Computed values

Formula; Symmetry; Functional; Remark; Formation energy [eV atom⁻¹]
NaRbSb₂Zn₂; No. 164; r2SCAN+D4; doubtful: it includes the strain energy of another functional's geometry; -0.44
N₂NbTi; No. 141; HSE06; doubtful: it includes the strain energy of another functional's geometry; -1.44
CdAlInSeTe3; P1; rev-vdW-DF2; doubtful: it includes the strain energy of another functional's geometry; -0.45
MgScSe₂; No. 123; r2SCAN; -; -1.58
Pb3SnS4; C2/m; PET-MAD-S 1.6 (machine-learned potential); -; -0.63
GaInS₃TeZn; No. 1; r2SCAN; -; -0.75
AlPSi; No. 160; r2SCAN; -; -0.44
BiMnRu₂; No. 225; r2SCAN; -; 0.13
BiCl₆InRb₂; No. 146; r2SCAN; -; -1.59
NaSTeY; No. 65; PBEsol; -; -1.52
Ta2WTi2; I4mm; mBEEF; doubtful: it includes the strain energy of another functional's geometry; 0.08
Cu₅FePt₂; No. 139; r2SCAN+rVV10; "not the ground state; doubtful: it includes the strain energy of another functional's geometry"; -0.13
C₄CaS₄; No. 141; r2SCAN+D3(BJ); -; -0.08
RbZnSb; P-6m2; HSE06; doubtful: it includes the strain energy of another functional's geometry; -0.46
CN₃Nb₂Ti₂; No. 44; rSCAN; doubtful: it includes the strain energy of another functional's geometry; -1.37
BiO₆SbSr; No. 149; SevenNet-0 (machine-learned potential); -; -1.67